Relaxed structures from a DFT study of W on Si's site at the 90° Shockley partial in Si (Fd-3m)

They can include metastable forms and reference structures, such as a clean host or a free molecule. Learned potentials proposed many of the starting structures, and made any amorphous part.

The defect in the dipole's cell (Si575W, charge -1, net moment 1 μB), relaxed in r2SCAN:
576
Lattice="18.8433 -18.9121 -0.0004 21.0148 18.9121 -0.0003 0 0 15.3992" pbc="T T T"
Si 16.461 -12.984 0.035
Si 23.083 -12.99 0.043
Si 18.675 -12.198 0.032
Si 25.256 -12.155 0.039
Si 11.933 -9.844 0.022
Si 7.471 -6.653 0.043
Si 9.703 -5.786 0.04
Si 30.739 3.388 0.041
Si 30.725 5.802 0.028
Si 32.954 6.67 0.035
Si 26.259 9.045 0.002
Si 28.494 9.861 0.024
Si 15.165 12.172 0.028
Si 21.75 12.21 0.031
Si 17.341 12.999 0.028
Si 23.966 12.998 0.041
Si 21.004 -16.151 0.09
Si 16.56 -15.344 0.069
Si 9.692 -3.37 0.063
Si 31.836 -2.931 0.074
Si 5.062 -2.748 0.099
Si 37.967 -0.389 0.14
Si 35.367 2.765 0.074
Si 8.645 2.897 0.126
Si 4.337 3.568 0.095
Si 17.242 15.35 0.074
Si 23.866 15.359 0.08
Si 19.418 16.161 0.078
Si 4.731 -0.392 0.249
Si 2.473 0.403 0.174
Si 35.726 0.41 0.173
Si 31.509 -0.639 0.341
Si 9.085 0.618 0.529
Si 29.334 -0.568 1.308
Si 11.355 0.627 1.424
Si 15.749 -0.396 1.695
Si 26.449 -3.559 1.836
Si 13.15 -3.472 1.823
Si 19.917 -3.537 1.841
Si 15.452 -2.741 1.823
Si 22.157 -2.733 1.846
Si 22.479 -0.389 1.797
Si 18.013 0.394 1.763
Si 24.777 0.378 1.806
Si 18.292 2.743 1.821
Si 11.774 2.908 1.785
Si 20.531 3.545 1.837
Si 13.99 3.594 1.806
Si 14.053 5.933 1.846
Si 15.3 -9.832 1.922
Si 21.951 -9.84 1.92
Si 28.52 -9.795 1.873
Si 17.53 -9.05 1.914
Si 10.816 -9.02 1.949
Si 24.147 -9.029 1.914
Si 30.73 -6.773 1.878
Si 17.566 -6.687 1.877
Si 24.175 -6.683 1.879
Si 13.086 -5.851 1.875
Si 19.799 -5.897 1.874
Si 26.381 -5.901 1.86
Si 28.644 -2.798 1.89
Si 25.01 2.729 1.85
Si 27.316 3.431 1.879
Si 27.359 5.828 1.895
Si 20.636 5.905 1.87
Si 29.605 6.636 1.946
Si 16.259 6.704 1.867
Si 22.872 6.694 1.882
Si 9.686 6.8 1.864
Si 16.279 9.049 1.905
Si 29.611 9.038 1.946
Si 22.9 9.058 1.915
Si 11.901 9.82 1.873
Si 25.132 9.844 1.927
Si 18.476 9.854 1.913
Si 17.69 -16.141 2.006
Si 19.888 -15.349 2.007
Si 13.1 -13.008 1.963
Si 19.786 -12.992 1.964
Si 15.324 -12.203 1.953
Si 21.984 -12.196 1.961
Si 10.827 -6.617 1.953
Si 32.912 -5.972 1.96
Si 6.316 -5.886 1.974
Si 32.849 -3.643 2.031
Si 6.241 -3.514 2.012
Si 34.985 -2.761 2.003
Si 8.463 -2.649 2.024
Si 31.969 2.667 1.985
Si 5.436 2.768 2.031
Si 34.183 3.531 1.984
Si 7.565 3.66 2.039
Si 7.507 5.992 1.969
Si 18.436 12.208 1.951
Si 25.104 12.216 1.96
Si 20.634 13.003 1.96
Si 20.528 15.36 2.001
Si 22.725 16.152 2.012
Si 1.401 -0.399 2.094
Si 34.678 -0.405 2.11
Si 39.006 0.409 2.081
Si 32.433 0.331 2.234
Si 5.799 0.421 2.2
Si 8.08 -0.312 2.388
Si 12.375 -0.304 3.418
W 28.482 0.208 3.441
Si 14.671 0.405 3.594
Si 12.025 -2.646 3.739
Si 19.093 -0.399 3.692
Si 25.989 -0.415 3.69
Si 21.35 0.402 3.7
Si 15 2.748 3.721
Si 17.223 3.538 3.747
Si 10.772 3.757 3.735
Si 18.638 -9.843 3.845
Si 25.225 -9.826 3.843
Si 14.178 -9.034 3.843
Si 20.853 -9.05 3.84
Si 27.42 -9.046 3.8
Si 14.205 -6.657 3.805
Si 20.889 -6.692 3.804
Si 27.419 -6.726 3.789
Si 29.634 -6.04 3.796
Si 16.458 -5.896 3.796
Si 23.103 -5.888 3.801
Si 29.643 -3.734 3.789
Si 16.558 -3.535 3.753
Si 23.224 -3.533 3.775
Si 18.819 -2.749 3.757
Si 25.442 -2.727 3.763
Si 28.506 2.624 3.818
Si 21.622 2.754 3.757
Si 23.886 3.537 3.764
Si 17.326 5.895 3.786
Si 23.98 5.901 3.801
Si 10.779 6.062 3.776
Si 12.998 6.74 3.775
Si 19.542 6.697 3.797
Si 26.236 6.667 3.811
Si 26.259 9.05 3.845
Si 13 9.06 3.795
Si 19.571 9.056 3.833
Si 15.196 9.838 3.834
Si 21.786 9.848 3.843
Si 21.003 -16.153 3.94
Si 16.544 -15.352 3.922
Si 16.452 -12.991 3.886
Si 23.081 -12.993 3.892
Si 18.668 -12.204 3.883
Si 25.254 -12.159 3.888
Si 11.944 -9.827 3.872
Si 7.474 -6.655 3.893
Si 9.705 -5.786 3.89
Si 9.695 -3.37 3.912
Si 31.723 -2.771 3.904
Si 5.062 -2.749 3.949
Si 35.346 2.756 3.926
Si 30.767 3.453 3.883
Si 4.336 3.566 3.946
Si 30.753 5.843 3.874
Si 32.97 6.696 3.883
Si 28.496 9.858 3.873
Si 15.158 12.173 3.877
Si 21.75 12.209 3.879
Si 17.333 13.004 3.88
Si 23.966 12.997 3.889
Si 17.232 15.357 3.924
Si 23.865 15.358 3.929
Si 19.409 16.162 3.932
Si 31.001 -0.482 3.965
Si 37.93 -0.392 4.013
Si 2.473 0.401 4.027
Si 8.646 2.896 3.976
Si 4.732 -0.393 4.1
Si 35.666 0.397 4.053
Si 9.089 0.618 4.379
Si 11.36 0.627 5.273
Si 15.747 -0.395 5.544
Si 24.693 0.374 5.536
Si 28.629 -0.726 5.556
Si 22.425 -0.389 5.619
Si 18.011 0.393 5.609
Si 11.776 2.909 5.634
Si 28.518 -9.8 5.721
Si 30.73 -6.795 5.72
Si 17.559 -6.693 5.726
Si 24.155 -6.707 5.732
Si 13.086 -5.851 5.725
Si 19.792 -5.903 5.723
Si 26.36 -5.946 5.721
Si 26.423 -3.613 5.695
Si 13.15 -3.471 5.673
Si 19.902 -3.543 5.687
Si 15.451 -2.74 5.671
Si 22.137 -2.738 5.683
Si 18.29 2.743 5.669
Si 24.99 2.726 5.676
Si 20.528 3.546 5.682
Si 27.282 3.492 5.671
Si 13.992 3.594 5.654
Si 14.054 5.933 5.695
Si 20.635 5.906 5.718
Si 27.343 5.868 5.739
Si 16.26 6.703 5.715
Si 22.869 6.696 5.727
Si 9.685 6.797 5.713
Si 11.903 9.803 5.721
Si 13.083 -13.022 5.813
Si 19.782 -12.998 5.814
Si 15.311 -12.214 5.805
Si 21.979 -12.204 5.811
Si 21.942 -9.851 5.77
Si 15.292 -9.841 5.772
Si 17.524 -9.057 5.765
Si 10.816 -9.02 5.799
Si 24.138 -9.048 5.765
Si 10.828 -6.617 5.804
Si 6.316 -5.886 5.823
Si 32.889 -5.942 5.785
Si 32.806 -3.596 5.815
Si 28.671 -3.023 5.772
Si 34.953 -2.751 5.843
Si 31.928 2.66 5.829
Si 34.158 3.513 5.841
Si 7.507 5.99 5.819
Si 29.602 6.636 5.792
Si 16.279 9.047 5.752
Si 29.611 9.037 5.8
Si 22.899 9.06 5.763
Si 25.131 9.845 5.773
Si 18.475 9.854 5.761
Si 18.434 12.209 5.798
Si 25.105 12.216 5.807
Si 20.633 13.002 5.808
Si 20.526 15.358 5.847
Si 17.686 -16.145 5.853
Si 19.884 -15.353 5.856
Si 6.243 -3.514 5.861
Si 8.464 -2.649 5.873
Si 1.4 -0.402 5.944
Si 34.462 -0.421 5.928
Si 39.003 0.407 5.929
Si 5.436 2.767 5.881
Si 7.566 3.658 5.888
Si 22.724 16.15 5.86
Si 32.09 0.272 5.962
Si 5.803 0.42 6.049
Si 8.084 -0.312 6.237
Si 12.377 -0.304 7.269
Si 14.671 0.405 7.444
Si 19.084 -0.399 7.543
Si 25.598 -0.407 7.533
Si 27.824 0.339 7.471
Si 21.34 0.405 7.549
Si 27.419 -6.75 7.646
Si 16.452 -5.903 7.646
Si 16.553 -3.539 7.604
Si 23.184 -3.544 7.618
Si 18.815 -2.752 7.607
Si 25.4 -2.762 7.608
Si 12.026 -2.645 7.589
Si 14.999 2.749 7.572
Si 28.358 2.664 7.609
Si 21.614 2.757 7.605
Si 17.223 3.536 7.597
Si 23.879 3.539 7.6
Si 10.774 3.757 7.585
Si 17.326 5.893 7.634
Si 23.976 5.905 7.647
Si 10.78 6.062 7.626
Si 13.001 6.737 7.626
Si 19.541 6.696 7.646
Si 13.002 9.056 7.648
Si 16.448 -12.996 7.734
Si 23.079 -12.997 7.742
Si 18.664 -12.209 7.732
Si 25.252 -12.167 7.739
Si 11.926 -9.852 7.722
Si 18.633 -9.848 7.695
Si 25.221 -9.835 7.695
Si 14.166 -9.05 7.693
Si 20.847 -9.056 7.69
Si 27.419 -9.066 7.654
Si 7.473 -6.653 7.744
Si 14.197 -6.668 7.655
Si 20.876 -6.699 7.655
Si 29.65 -6.121 7.665
Si 23.088 -5.899 7.651
Si 9.705 -5.785 7.741
Si 29.673 -3.834 7.694
Si 30.709 3.368 7.736
Si 30.707 5.789 7.73
Si 26.227 6.684 7.662
Si 32.94 6.659 7.734
Si 19.571 9.056 7.68
Si 26.253 9.062 7.699
Si 15.192 9.849 7.673
Si 21.786 9.848 7.691
Si 28.494 9.861 7.724
Si 15.15 12.189 7.704
Si 21.751 12.209 7.726
Si 17.329 13.008 7.722
Si 23.966 12.997 7.737
Si 21.002 -16.155 7.788
Si 16.54 -15.357 7.769
Si 9.695 -3.37 7.763
Si 31.766 -2.88 7.796
Si 5.064 -2.749 7.797
Si 37.878 -0.397 7.826
Si 35.585 0.383 7.842
Si 35.34 2.752 7.769
Si 8.648 2.896 7.826
Si 4.336 3.563 7.795
Si 17.22 15.361 7.761
Si 23.867 15.357 7.776
Si 19.4 16.162 7.771
Si 4.736 -0.394 7.948
Si 2.478 0.4 7.871
Si 31.241 -0.601 8.089
Si 9.091 0.617 8.229
Si 11.362 0.628 9.123
Si 29.031 -0.64 9.16
Si 15.747 -0.396 9.396
Si 26.419 -3.602 9.534
Si 13.149 -3.473 9.523
Si 19.894 -3.545 9.541
Si 28.632 -2.92 9.538
Si 15.45 -2.741 9.523
Si 22.127 -2.74 9.542
Si 22.362 -0.387 9.5
Si 18.01 0.394 9.465
Si 24.597 0.414 9.475
Si 18.289 2.743 9.52
Si 24.958 2.756 9.539
Si 11.777 2.909 9.485
Si 20.526 3.547 9.534
Si 27.259 3.496 9.543
Si 13.993 3.595 9.507
Si 14.054 5.934 9.548
Si 15.291 -9.841 9.622
Si 21.943 -9.85 9.62
Si 28.521 -9.806 9.576
Si 17.523 -9.058 9.615
Si 10.813 -9.025 9.649
Si 24.139 -9.045 9.614
Si 30.748 -6.822 9.595
Si 17.556 -6.694 9.577
Si 24.158 -6.702 9.579
Si 32.914 -5.98 9.649
Si 13.084 -5.854 9.575
Si 19.787 -5.904 9.575
Si 26.364 -5.938 9.563
Si 20.633 5.907 9.568
Si 27.33 5.873 9.588
Si 29.593 6.63 9.647
Si 16.26 6.704 9.561
Si 22.867 6.696 9.577
Si 9.686 6.792 9.566
Si 16.279 9.049 9.592
Si 29.608 9.035 9.649
Si 22.898 9.06 9.613
Si 11.911 9.782 9.585
Si 18.476 9.853 9.608
Si 25.128 9.851 9.627
Si 18.434 12.209 9.641
Si 17.686 -16.145 9.698
Si 19.884 -15.354 9.704
Si 13.086 -13.02 9.663
Si 19.782 -12.998 9.662
Si 15.313 -12.212 9.654
Si 21.98 -12.204 9.66
Si 10.826 -6.62 9.653
Si 6.316 -5.885 9.673
Si 32.856 -3.645 9.704
Si 6.242 -3.513 9.71
Si 34.984 -2.759 9.706
Si 8.464 -2.648 9.723
Si 38.984 0.403 9.744
Si 31.945 2.659 9.688
Si 5.436 2.766 9.73
Si 34.17 3.52 9.687
Si 7.566 3.657 9.739
Si 7.507 5.987 9.67
Si 25.103 12.221 9.659
Si 20.633 13.002 9.653
Si 20.525 15.359 9.689
Si 22.724 16.15 9.704
Si 1.388 -0.403 9.774
Si 34.586 -0.413 9.831
Si 5.805 0.42 9.897
Si 32.294 0.307 9.959
Si 8.085 -0.311 10.086
Si 12.377 -0.304 11.12
Si 28.043 0.312 11.143
Si 25.747 -0.396 11.329
Si 14.673 0.405 11.298
Si 12.026 -2.646 11.44
Si 19.07 -0.399 11.409
Si 21.317 0.41 11.431
Si 15.001 2.748 11.424
Si 28.395 2.658 11.446
Si 17.224 3.539 11.449
Si 10.774 3.755 11.437
Si 18.638 -9.842 11.545
Si 25.225 -9.828 11.544
Si 27.422 -9.053 11.502
Si 14.168 -9.048 11.543
Si 20.853 -9.049 11.54
Si 14.197 -6.667 11.506
Si 20.884 -6.691 11.504
Si 27.424 -6.734 11.492
Si 29.643 -6.057 11.493
Si 16.451 -5.902 11.498
Si 23.099 -5.888 11.5
Si 29.649 -3.752 11.481
Si 16.551 -3.539 11.456
Si 23.202 -3.531 11.468
Si 18.811 -2.752 11.463
Si 25.425 -2.741 11.45
Si 21.605 2.76 11.463
Si 23.867 3.55 11.473
Si 17.326 5.898 11.485
Si 23.969 5.913 11.505
Si 10.781 6.059 11.479
Si 13.001 6.733 11.484
Si 19.543 6.696 11.499
Si 26.222 6.684 11.517
Si 13.005 9.052 11.513
Si 19.57 9.056 11.531
Si 26.252 9.062 11.549
Si 15.202 9.826 11.526
Si 21.786 9.847 11.543
Si 21.003 -16.154 11.636
Si 16.553 -15.348 11.618
Si 16.455 -12.988 11.583
Si 23.082 -12.994 11.591
Si 18.67 -12.202 11.582
Si 25.254 -12.161 11.588
Si 11.929 -9.848 11.572
Si 7.472 -6.653 11.593
Si 9.704 -5.786 11.59
Si 9.694 -3.37 11.613
Si 31.782 -2.893 11.645
Si 5.061 -2.748 11.646
Si 35.356 2.761 11.621
Si 30.729 3.381 11.589
Si 4.336 3.565 11.643
Si 30.716 5.798 11.58
Si 32.948 6.665 11.584
Si 28.493 9.86 11.574
Si 15.173 12.156 11.561
Si 21.749 12.209 11.576
Si 17.343 12.998 11.576
Si 23.964 12.997 11.589
Si 17.248 15.351 11.618
Si 23.864 15.358 11.626
Si 19.422 16.16 11.624
Si 37.947 -0.393 11.688
Si 2.469 0.4 11.709
Si 35.695 0.404 11.717
Si 8.646 2.895 11.677
Si 4.729 -0.393 11.791
Si 31.329 -0.609 11.98
Si 9.089 0.617 12.08
Si 29.087 -0.606 12.98
Si 11.358 0.626 12.974
Si 15.746 -0.396 13.253
Si 22.433 -0.385 13.334
Si 18.008 0.395 13.329
Si 24.705 0.4 13.297
Si 11.776 2.908 13.336
Si 28.521 -9.798 13.425
Si 30.731 -6.77 13.437
Si 17.562 -6.689 13.427
Si 24.17 -6.689 13.429
Si 13.085 -5.853 13.426
Si 19.796 -5.898 13.424
Si 26.375 -5.916 13.411
Si 26.447 -3.575 13.382
Si 13.149 -3.472 13.374
Si 19.906 -3.539 13.39
Si 28.664 -2.881 13.383
Si 15.451 -2.741 13.375
Si 22.143 -2.733 13.39
Si 18.289 2.745 13.375
Si 24.982 2.749 13.386
Si 20.528 3.547 13.396
Si 27.281 3.486 13.385
Si 13.992 3.591 13.358
Si 14.056 5.929 13.401
Si 20.634 5.907 13.424
Si 27.34 5.865 13.43
Si 16.261 6.703 13.417
Si 22.869 6.696 13.438
Si 9.686 6.798 13.415
Si 11.9 9.821 13.431
Si 17.695 -16.14 13.55
Si 13.096 -13.01 13.513
Si 19.788 -12.992 13.512
Si 15.322 -12.205 13.504
Si 21.985 -12.197 13.51
Si 15.297 -9.835 13.472
Si 21.95 -9.842 13.469
Si 17.528 -9.052 13.465
Si 10.814 -9.023 13.499
Si 24.146 -9.034 13.463
Si 10.826 -6.618 13.503
Si 32.926 -6.004 13.49
Si 6.314 -5.885 13.523
Si 32.881 -3.682 13.536
Si 34.999 -2.763 13.549
Si 31.967 2.671 13.542
Si 34.187 3.531 13.538
Si 7.507 5.991 13.52
Si 29.598 6.633 13.497
Si 16.281 9.047 13.453
Si 29.609 9.036 13.498
Si 22.898 9.06 13.467
Si 25.13 9.844 13.482
Si 18.479 9.851 13.462
Si 18.44 12.205 13.498
Si 25.102 12.216 13.511
Si 20.637 13.001 13.507
Si 20.532 15.357 13.547
Si 19.892 -15.348 13.553
Si 6.239 -3.513 13.56
Si 8.462 -2.648 13.573
Si 1.412 -0.399 13.632
Si 39.025 0.412 13.609
Si 5.434 2.768 13.58
Si 7.564 3.659 13.588
Si 22.729 16.151 13.559
Si 34.664 -0.408 13.666
Si 5.795 0.42 13.745
Si 32.406 0.332 13.788
Si 8.078 -0.312 13.935
Si 12.372 -0.305 14.97
Si 28.09 0.334 14.976
Si 14.665 0.404 15.148
Si 25.796 -0.386 15.207
Si 27.43 -6.719 15.34
Si 16.456 -5.899 15.347
Si 23.106 -5.88 15.349
Si 16.559 -3.536 15.306
Si 23.217 -3.522 15.318
Si 18.823 -2.749 15.313
Si 25.441 -2.727 15.299
Si 12.023 -2.646 15.289
Si 19.107 -0.399 15.254
Si 21.376 0.4 15.277
Si 14.999 2.746 15.275
Si 28.409 2.669 15.301
Si 21.627 2.754 15.314
Si 17.222 3.539 15.301
Si 23.895 3.53 15.331
Si 10.772 3.757 15.285
Si 17.326 5.896 15.338
Si 10.78 6.062 15.327
Si 12.998 6.742 15.327
Si 18.643 -9.838 15.394
Si 25.229 -9.82 15.393
Si 14.172 -9.044 15.392
Si 20.857 -9.044 15.389
Si 27.426 -9.041 15.351
Si 14.201 -6.664 15.355
Si 20.892 -6.686 15.353
Si 29.637 -6.005 15.353
Si 29.658 -3.685 15.362
Si 23.982 5.897 15.356
Si 19.541 6.698 15.351
Si 26.239 6.658 15.375
Si 13 9.064 15.351
Si 19.571 9.057 15.384
Si 15.198 9.838 15.384
Si 21.786 9.85 15.395
